First-principles data

[r2SCAN meta-GGA] intermetallic Ba2Pt2Sn in Immm: wavelength (dip in reflectance) = 740 nm, reflectance (dip in reflectance) = 44 %
[r2SCAN meta-GGA] HfZrCSb in P-3m1: wavelength (dip in reflectance) = 480 nm, reflectance (dip in reflectance) = 43 %
[r2SCAN meta-GGA] intermetallic MnNi2Rh in I-4m2: wavelength (dip in reflectance) = 410 nm, reflectance (dip in reflectance) = 62 %
[r2SCAN meta-GGA] rubidium cobalt hydride (Rb4CoH6) in Im-3m: wavelength (dip in reflectance) = 690 nm, reflectance (dip in reflectance) = 0.0 %